Simulation summary

- Ag2SnSbTe4 in P2/m, #10, neutral silver vacancy (V_Ag) (site 1 of 2), relative to the pure elements, supercell of 32 atoms: HSE06 (remark: doubtful: it includes the strain energy of another functional's geometry) ΔE_f 0.22 eV
- CaMg2Rh in Pnma, (010) surface, 11.7 Å film: HISS (remark: doubtful: it includes the strain energy of another functional's geometry) surface energy σ 0.82 J m-2
- WSeTe in C2/m, #12, 2D sheet, 1 monolayer: HLE17 electron work function 5.83 eV
- La2AuGe in P4/mmm, #123: PBEsol unit-cell edge length a 3.634 Å, lattice constant c 7.671 Å
- MgPb4Se5 in C2/m, #12, (100) face, t_film = 12.2 Å: HSE06 theoretical electronic band gap 1.51 eV
- NaPdTl2F6 in I4/mmm: HSE06 electronic density of states near the Fermi level (within about 0.4 eV) 0.270 states/eV per atom
- Fe2NiGa in I4/mmm, #139: PBEsol (remark: without LO-TO splitting) highest Γ-point phonon frequency 302 cm-1
- ordered PtSe1.5Te0.5 in C2/m, #12, 2D sheet, thickness of 2 layers: rVV10 E_vac − E_CBM 4.82 eV
- Ba2Zr3O8 in C2/m, (110) surface, 5.7 Å film: PBEsol E_vac − E_CBM 1.62 eV
- Zn2Sn2PBiSb2 in C2, #5: PET-OMAD-S (machine-learned potential) cell volume per atom 29.1 Å³/atom
- MgHgCdTe3 in P3m1, #156, cadmium-site copper (Cu_Cd) (site 2 of 2), doped with 16.7% copper: LDA (remark: doubtful) M_tot per cell 0.227 μ_B, highest spin moment of any atom 0.041 μ_B
- LaRuGeSi2 in I4mm, Lu substituting for La, 1 in 9: r2SCAN unit-cell edge length a 4.276 Å, lattice constant c 10.14 Å, average of the 17 shortest interatomic distances from the doping site 3.272 Å, volume change per atom -0.902 %